Calculated properties

MnNa2SiSe4 (P-4, tetragonal), under biaxial strain of +1% in the (100) plane, other dimensions fixed by MACE-MPA-0+D3(BJ) (machine-learned potential) (remark: doubtful: the cells may differ in a second way, such as a distortion that only some of them made, so their differences needn't come from the stated change) → energy difference ΔE with respect to the unstrained lattice -3.318 meV/atom, ⟨σ∥⟩ (tension positive) 1.314 GPa
strontium peroxide (SrO2) (I4/mmm, tetragonal), under an applied pressure of 6 GPa by rSCAN → calculated VBM–CBM gap 3.36 eV
VTiZrN3 (P3m1, trigonal), -1.5% isotropic strain within the (11-20) plane by LDA → calculated VBM–CBM gap 0.00 eV
GeBiSbTe4, ultrathin sheet by MS2 (remark: doubtful) → electron affinity χ 4.85 eV